{"compound": "hexagonal close-packed La", "method": "PET-OMat-S (machine-learned potential)", "highest Gamma-point phonon wavenumber of the calculated cell [cm-1]": 65.58}
{"compound": "Rb3AgCr2O8", "space_group": "P-3m1", "method": "PBE", "highest Gamma-point phonon wavenumber of the calculated cell [cm-1]": 950.0}
{"compound": "Pb2BiSbS6", "space_group": "C2/m", "method": "PET-MAD-S 1.6 (machine-learned potential)", "highest Gamma-point phonon wavenumber of the calculated cell [cm-1]": 312.2}
{"compound": "zinc blende ZnS", "method": "PBE", "highest Gamma-point phonon wavenumber of the calculated cell [cm-1]": 309.3}
{"compound": "zinc blende SiC", "method": "PET-MAD-S 1.6 (machine-learned potential)", "highest Gamma-point phonon wavenumber of the calculated cell [cm-1]": 805.4, "ΔE_mix vs. Fd-3m C and Fd-3m Si [meV per atom]": -344.3}
{"compound": "ordered In0.25Ga0.75Te", "space_group": "I-42m", "method": "PBEsol", "highest Gamma-point phonon wavenumber of the calculated cell [cm-1]": 203.1}
{"compound": "KLiIBr", "space_group": "Cm", "method": "PET-MAD-S 1.6 (machine-learned potential)", "highest Gamma-point phonon wavenumber of the calculated cell [cm-1]": 234.5}
{"compound": "Sn4In3SbSe10", "space_group": "Pm", "method": "PET-OMat-S (machine-learned potential)", "highest Gamma-point phonon wavenumber of the calculated cell [cm-1]": 169.5, "alloy formation enthalpy from the Cm parent compounds Sn2Sb2Se5 and Sn2In2Se5 [meV per atom]": 3.606}
{"compound": "Si3Ge5", "space_group": "P-43m", "method": "GFN1-xTB (tight binding)", "highest Gamma-point phonon wavenumber of the calculated cell [cm-1]": 326.7, "ΔE_mix vs. Fd-3m Ge and Fd-3m Si [meV per atom]": -46.92}
{"compound": "RuTeSe", "space_group": "P2_13", "method": "PBE", "highest Gamma-point phonon wavenumber of the calculated cell [cm-1]": 244.0, "alloy formation enthalpy from the Pa-3 parent compounds RuTe2 and RuSe2 [meV per atom]": 9.880}
{"compound": "ordered HgSe0.75S0.25", "space_group": "P-43m", "method": "SevenNet-0 (machine-learned potential)", "highest Gamma-point phonon wavenumber of the calculated cell [cm-1]": 216.3, "alloy formation enthalpy from the F-43m parent compounds HgS and HgSe [meV per atom]": 2.649}
{"compound": "Ge4SOSeTe", "space_group": "Pm", "method": "rVV10", "highest Gamma-point phonon wavenumber of the calculated cell [cm-1]": 466.2}
{"compound": "BaPb2Ti3O9", "space_group": "P3m1", "method": "MACE-MPA-0 (machine-learned potential)", "highest Gamma-point phonon wavenumber of the calculated cell [cm-1]": 770.9}
{"compound": "Sn2SeS", "space_group": "P4/mmm", "method": "r²SCAN", "highest Gamma-point phonon wavenumber of the calculated cell [cm-1]": 98.82}
{"compound": "AlSb", "space_group": "F-43m", "method": "PBE+D3(BJ)", "highest Gamma-point phonon wavenumber of the calculated cell [cm-1]": 342.0}
{"compound": "W3Te4S2", "system": "sheet", "method": "PET-OMat-S (machine-learned potential)", "highest Gamma-point phonon wavenumber of the calculated cell [cm-1]": 382.6}